{"compound": "monoclinic C26H16Se2", "space_group": "P2/c", "method": "SevenNet-0+D3(BJ) (machine-learned potential)", "remark": "doubtful: it relaxed to a cell whose proportions differ from the given one's by over 8%; without LO-TO splitting", "highest optical phonon frequency at Γ [1/cm]": 3216}